| Formula | Space group | Case | Method | Remark | Result |
|---|---|---|---|---|---|
| OH-terminated SiO2(101) (α-cristobalite, single silanols, 4.9 OH nm⁻²) | - | etch step (*O)HfF3 + HF(g) → *OH + HfF4(g) (HF breaking the last Hf-O back bond; once the site has reacted with 2 HF; Hf in place of the reacting Si atom; the site also has a dative bond to *OH), 1.63 nm² cell | HSE06-D3(BJ)//r²SCAN+rVV10 | not checked against measurements; the reference surface relaxed to a lower form | pre-reaction adsorption energy (negative = favorable) -0.70 eV; overall reaction energy (isolated reactants to isolated products) 0.97 eV; reaction energy from separated reactants to separated products at the most favorable site found 0.86 eV; reaction energy from separated reactants to adsorbed products -0.58 eV; desorption energy of the gas-phase product 1.55 eV |
| polar orthorhombic Hf0.5Zr0.5O2 (space group 29) with cation-site Gd at 6.25% and compensating O vacancies on 1.56% of the O sublattice | - | (001) film at -1% biaxial strain, one quasi-random Hf15Zr15Gd2O63 cell, uniform polarization reversal with oxygen crossing the cation planes, through Pbcm | DFT (PBEsol) | not checked against measurements | polarization reversal barrier 143.8 meV per formula unit; E_reversed − E_initial (dopants fixed in place) 3.1 meV per formula unit; half the switched polarization along c 65.9 μC cm⁻² |
| RbTe2O6 | No. 227 | r2SCAN structure | LAK | its Fermi surface is small, so slight doping could change this greatly | product of bulk resistivity and electron mean free path, ρ₀λ, for constant mean free path 161 ×10⁻¹⁶ Ω m² |
| H-terminated Si(110) except at the reaction site | - | reaction Si2H6(g) → Si2H5* + H* (dissociative adsorption; Si2H5 goes to the Ge atom and H to the Si atom) at two bonded surface atoms (bare Si and bare Ge), 1.25 nm² cell | transition-state theory on HSE06-D3(BJ)//r²SCAN+rVV10 with a ωB97M-V cluster correction | r2SCAN+rVV10 missed its lab check on barriers | log10 of the reaction rate per free site in s⁻¹ from the gas at 1 Torr and 400 °C 1.3; log10 of the reaction rate per free site in s⁻¹ from the gas at 1 Torr and 600 °C 1.4; log10 of the reaction rate per free site in s⁻¹ from the gas at 1 Torr and 800 °C 1.5; log10 of the reaction rate per free site in s⁻¹ from the gas at 1 Torr and 1000 °C 1.6; log10 of the rate constant in s⁻¹ from the adsorbed state at 400 °C 8.5; log10 of the rate constant in s⁻¹ from the adsorbed state at 600 °C 9.4 |
| surface reaction HCO_ads → CO_ads + H_ads on IrAl(110), Al/Ir termination | - | - | RPBE//rev-vdW-DF2 | - | activation barrier relative to the adsorbed reactant 0.71 eV |
| bare Cu(111) | - | ordered monolayer of the amine C6H7N (R-NH2 → RNH2*, R = phenyl), 5.21 molecules per nm², 2 per cell | BEEF-vdW on rev-vdW-DF2 geometries | not checked against measurements; not every molecule is bonded to the surface | monolayer formation energy per molecule from the uncoated substrate and the vapor (negative values favorable) -0.41 eV |
| single tin atom substituted into the rhodium lattice 1.8 Å beneath the (100) face | - | - | r²SCAN+rVV10 on rescaled rev-vdW-DF2 geometries | the same calculation in rev-vdW-DF2 missed its lab check on pure metals | formation energy of substitutional Sn on the Rh site (relative to bulk solid α-Sn and Rh) -0.73 eV; energy change on moving the impurity to this site from an equivalent site 3.7 Å below the surface -0.14 eV |
| low-density amorphous InGaZnO4 (4.75 g/cm³) | - | O atom (bonded to 1 In and 2 Ga; 3.20 Å from the defect) at an O vacancy (charge 0; the missing O was bonded to 1 In, 2 Ga and 1 Zn; nearest metals Ga at 1.6 Å, In at 2.1 Å, Ga at 2.2 Å, Zn at 2.5 Å and Ga at 2.9 Å) | LAK on r²SCAN geometries | such values missed their lab check; a learned potential made the glass | C_Q(¹⁷O) 4.64 MHz |